First-principles data

Task: estimate the r²SCAN result for ordered Si0.5Ge0.5 in P3m1.
Answer: directional harmonic mean hole mass ⟨1/m_h*⟩⁻¹ 0.193 mₑ

Q: What does LDA give for KAuS2O8 in P-1 (remark: doubtful)?
A: The directional harmonic mean hole mass ⟨1/m_h*⟩⁻¹ is 2.742 mₑ.

Q: What does GGA-PBEsol give for La2Sn2O7 in Fd-3m (-1% uniaxial strain along [001])?
A: The directional harmonic mean hole mass ⟨1/m_h*⟩⁻¹ is 1.041 mₑ, the strain energy is 0.894 meV per atom and the uniaxial stress (+ tensile, − compressive) is -1.956 GPa.

Q: What does LDA give for LiLuO2 in I41/amd?
A: The directional harmonic mean hole mass ⟨1/m_h*⟩⁻¹ is 0.916 mₑ.